Computed values

GGA-PBEsol gives a Cl–vacancy defect pair (Cl<sub>i</sub>–Va<sub>Si</sub>) in CaSi<sub>2</sub> [R-3m] (Si vacancy (6c, nearest neighbour Si at 2.38 Å)) (remark: not checked against measurements) a defect formation energy relative to the lowest-energy Cl site at the Ca-rich limit where a native defect becomes spontaneous of 0.00 eV, a defect formation energy relative to the lowest-energy Cl site at the Si-rich limit where a native defect becomes spontaneous of 1.52 eV and a defect formation energy relative to the lowest-energy Cl site, with chemical potentials halfway between their extremes of 0.00 eV.